Calculated properties

RPBE//r2SCAN+rVV10 predicts that the reaction Si3H8(g) → SiH(SiH3)2* + H* (dissociative adsorption) at two top atoms that face each other across a trough (bare Si and bare Si) on otherwise hydrogen-terminated Si(110) surface (1.25 nm² supercell) (remark: not checked against measurements) has an adsorption energy before reaction (negative if bound) of 0.40 eV and an E(product) − E(separated reactants) of -1.70 eV.
r²SCAN predicts that an O atom (neighbours Ga at 1.83 Å (which has 4 O), Ga at 1.85 Å (4 O), In at 2.24 Å (5 O); 2.34 Å from the defect) at an O vacancy (charge +2; the missing O was bonded to 2 Ga and 1 Zn; nearest metals Ga at 2.1 Å, Ga at 2.4 Å, Ga at 2.8 Å, Ga at 3.0 Å and Zn at 3.2 Å) in amorphous oxide with a metal composition of In:Ga:Zn = 1:4:1 (remark: such values missed their lab check; a learned potential made the glass) has a C_Q(¹⁷O) of 6.10 MHz and a η_Q of 0.15.
r2SCAN+rVV10 predicts that a Cl atom (bonded to 3 Rh of the surface; one of 2 alike) of the adsorbed product of the step WCl4* → WCl3* + Cl* (earlier: WCl5 dissociates at its bond to Cl) on clean Rh(111) (at a coverage of 1.01/nm²) (remark: the product may have lower forms) has a d_min(Cl_ads–Rh_surf) of 2.42 Å, a maximum Cl–Rh bond distance to the substrate of 2.45 Å and a z − z(top heavy atom of the adsorbate-free surface) of 1.9 Å.
LAK on r2SCAN+rVV10 geometries predicts that 2H-MoS2 (P63/mmc) containing 2.3×10²¹ cm⁻³ substitutional Zr_Mo defects (12.5% of Mo sites) (layered bulk crystal, periodic neutral dopants, pristine r2SCAN+rVV10 cell, no SOC) (remark: the same calculation in HSE06 missed its lab check) has an optical effective mass of the undoped host at the same hole concentration in the rigid-band approximation of 1.09 m_e and a bare plasma frequency ω_p of the pristine host under rigid-band p-type doping to the same carrier density of 2.42 eV.
r2SCAN+rVV10 gives a free-standing (001) film of 2 cation layers cut from antipolar orthorhombic (Pbca) Hf0.5Zr0.5O2 (indexed on a 10.0 × 5.2 × 5.1 Å cell, Hf and Zr in alternate planes, bare) (remark: not checked against measurements; the film left that phase as it relaxed, and what it became depends on the search) an average surface M–O_2c bond length of 1.97 Å, an avg. Bader charge of surface O (CN = 2) of -1.25 e, an average surface M–O_3c bond length of 2.13 Å, an avg. Bader charge of surface O (CN = 3) of -1.34 e, an average surface M–O_4c bond length of 2.19 Å and an avg. Bader charge of surface O (CN = 4) of -1.37 e.
r2SCAN+rVV10 gives GaN(0001) with 75% of the surface Ga atoms terminated by NH2 and 25% by NH3, after replacement of 5.7 NH2/nm² with Cl (1.05 nm² supercell) (remark: the polar slab has an unscreened field) a change in vacuum level on surface modification, aligned to the potential in the slab interior of 1.33 eV.
harmonic transition-state theory on RPBE//rev-vdW-DF2 gives the reaction HCOOH* → HCO* + OH* on Ir(111) precovered with 2.5 Me-amd per nm² (1.61 nm² cell, Me-amd: N,N'-dimethylacetamidinate) (remark: any barrier to entering the layer is left out) a log10 of the probability of reaction per impinging gas molecule at 300 °C, provided the layer does not block it of -11.6.
rev-vdW-DF2 predicts that the band of the torsion of OH bonded to Si (one mode per cell) at the reacting site after the step O-HfCl3* + glycol → O-HfCl2(OCH2CH2OH)* + HCl (earlier: HfCl4 binds at O-H and loses Cl as HCl) on (101) surface of α-cristobalite SiO2 with 4.9 Q³ silanols/nm² (1.6 nm² surface cell) (remark: not checked against measurements; the product may have lower forms) has an infrared intensity per cell for polarization perpendicular to the surface of 4.6 km/mol.